Ta8VGa2 in C2/m, No. 12 by DFT-r2SCAN → average net Bader charge per Ta atom 0.15 e, average net Bader charge per V atom 0.47 e, average net Bader charge per Ga atom -0.85 e
CdP2 in P21/c, No. 14 by DFT-r2SCAN → average atomic basin volume of cadmium from Bader analysis 22.8 Å^3, average atomic basin volume of phosphorus from Bader analysis 23.8 Å^3
YScAg2 in Fm-3m, No. 225 by DFT-r2SCAN → average net Bader charge per Y atom 1.63 e, average net Bader charge per Sc atom 1.49 e, average net Bader charge per Ag atom -1.56 e
CaUO3 in Pmma by r²SCAN+U shifted to the HSE06 gap → computed offset of the absorption onset above the band gap 0.13 eV, direct absorption onset at α = 10 μm⁻¹ 3.20 eV, direct optical absorption coefficient α at λ = 589 nm 0.00 per μm, ideal PCE at 0.5 μm absorber thickness (direct transitions only) 13.2 %
ScZr2Ge2 in P4/mbm, No. 127 by DFT-r2SCAN → E_f -0.9 eV atom⁻¹
Rh2Sb in Pnma, No. 62 by DFT-r2SCAN → Fermi-level DOS including spin-orbit effects 0.62 per eV per atom
Mn2Co3Al in Cmmm, No. 65 by DFT-r2SCAN → magnetic moment at the Mn site 2.95 Bohr magnetons, magnetic moment at the Al site -0.10 Bohr magnetons
Ba2Si2O5(OH)2·H2O in Fdd2, No. 43 by DFT-r2SCAN → occupation n_5p per Ba atom 5.9, occupied Ba 5p band centre relative to the VBM -9.85 eV, occupation n_1s per H atom 0.4, occupied H 1s band centre relative to the VBM -6.10 eV, occupation n_3p per Si atom 0.9, occupied Si 3p band centre relative to the VBM -3.73 eV
CrN6H18I7 in C2/m, No. 12 by r²SCAN+U+rVV10 → VB effective density of states at 300 K 1.5e+20 cm^-3, valence-band separation E_v1 − E_v2 within the VBM spin channel 0.04 eV, separation of the valence-band edges of the two spin channels 0.00 eV
La4ZnSe3 in I4/mmm, No. 139 by r²SCAN+rVV10 → minimum La–Se interatomic distance 3.03 Å, minimum La–Zn interatomic distance 3.06 Å
MnInGaF6 in P312, No. 149 by r²SCAN+U shifted to the HSE06 gap → refractive index at 589 nm (E ⊥ c) 1.63, refractive index along the c axis at 589 nm 1.62
RbSr2CoO4 in Cmcm, No. 63 by r²SCAN+U → m_e* 35.00 m0